{"formula": "orthorhombic Ca1 Co1 O1 S1", "sg": "Cmcm", "xc": "DFT-PBE", "ρ_calc [g cm⁻³]": 3.938, "mean nearest-neighbor separation [angstrom]": 2.166, "lattice parameter a [angstrom]": 3.634, "b-axis length [angstrom]": 12.04, "c-axis length [angstrom]": 5.668, "average nearest-neighbor distance at the 10-coordinate Ca site [angstrom]": 2.873}